* hydrolysis of the Si–H bond of the silicon cluster model SiH(SiH₃)F-H in water, microsolvated by 3 additional waters, in pure water, associative channel: ωB97M-V/SMD//B3LYP-D4 (remark: this method missed its lab check) G_rel of the reactant complex (RC) at 25 °C, with the infinitely separated reactants set to zero 17.0 kJ/mol, ΔG of the adduct intermediate with respect to the separate reactants at 25 °C 66.2 kJ/mol, Gibbs free energy ΔG at 25 °C of the second transition state, in which the Si–H bond breaks and hydrogen is transferred, referenced to infinitely separated reactants 72.9 kJ/mol, G_rel of the product complex (25 °C, reference: infinitely separated reactants) -67.7 kJ/mol
* non-crystalline In–Ga–Zn oxide with [In]:[Ga]:[Zn] = 1:4:1, O atom (bonded to 1 In and 2 Ga; 3.03 Å from the defect) at an O vacancy (charge +2; the missing O was bonded to 3 Ga; nearest metals Ga at 1.6 Å, Ga at 2.3 Å, Ga at 3.0 Å, Ga at 3.2 Å and Ga at 3.3 Å): DFT-r2SCAN (remark: not checked against measurements; a learned potential made the glass; includes a lasting rearrangement of the glass; without the cell's charged background, about 0.2 eV higher per unit of positive charge; with the core hole its sign may differ) O 1s BE shift (initial state only) vs. mean O BE of the defect-free film -0.50 eV, O 1s binding energy shift without final-state effects, relative to the same atom in the absence of the defect -0.02 eV
* α-Al₂O₃, nearest-neighbor La_Al–Y_Al pair, charge +2, spin 1, about C1 symmetry, nucleus: O with 3 Al at 1.86 to 1.92 Å, 1 O at 2.11 Å and 1 La at 2.24 Å, 2.11 Å from the atom with the most spin: DFT-HSE06 PAW-sphere p spin population of the atom 0.279 electrons
* Pt2Si (I4/mmm), free-standing 1.29 nm thick (001) film, 9 atomic layers, both faces Si-terminated, 300 K, current along [110]: DFT-r2SCAN (remark: not checked against measurements) ballistic conductance normalised to width 7.22 G₀/nm, specific ballistic conductance Gb/A 0.433 ×10¹⁵ S/m², area-normalized ballistic conductance relative to bulk 0.803, fraction of bulk conductivity at the same constant scattering time 0.521
* initially bare tetragonal SrTiO3(001), TiO2-ended, after adsorbing 0.8 HCl per nm², 1.21 nm² cell: rev-vdW-DF2//r2SCAN+rVV10 vacuum level offset between the modified and unmodified surfaces (modified minus unmodified), referenced to the bulk-like region of the slab 0.54 eV
* *H₂O → *OH + *H over Ir(100): harmonic transition-state theory on RPBE//rev-vdW-DF2 log10(kf/s⁻¹) at 200 °C 5.3, log10(kf/s⁻¹) at 300 °C 6.4, log10(kf/s⁻¹) at 400 °C 7.2, log10 of the backward rate constant in site⁻¹ s⁻¹ at 300 °C and unit coverages 4.7, log10 of the reactive sticking probability at 300 °C -7.6
* aqueous-phase Si–P bond scission in the cluster model SiF₃–PH₂ of P-doped Si, etchant HF₂⁻, plus 3 explicit H2O, etchant conc. 1 M, proceeding associatively: LC-ωPBE-D3(BJ)/SMD//B3LYP-D4 (remark: this method missed its lab check; no saddle was found, so a constrained structure stands in for it; in ωB97M-V/SMD it lies below a neighboring minimum, so is no barrier from that side) ΔG_TS1 relative to the sum of the isolated reactants (Si–F bond making, T = 25 °C) 32.1 kJ/mol
* amorphous In-Ga-Zn oxide (In:Ga:Zn = 1:3:2), Ga atom (bonded to 4 O; 2.95 Å from the defect) at an O vacancy (charge +2; the missing O was bonded to 2 In, 1 Ga and 1 Zn; nearest metals Zn at 2.2 Å, In at 2.3 Å, In at 2.3 Å, Ga at 2.9 Å and Ga at 3.2 Å): LAK on r2SCAN geometries (remark: such values missed their lab check; a learned potential made the glass) ⁷¹Ga quadrupolar coupling constant C_Q 43.3 MHz